DFT results

## Ti6C3N2 (C2/m)
DFT (r2SCAN) results
elastic constant C11: 449 GPa
elastic constant C12: 115 GPa
elastic constant C13: 114 GPa
elastic constant C22: 456 GPa
elastic constant C23: 115 GPa
elastic constant C33: 457 GPa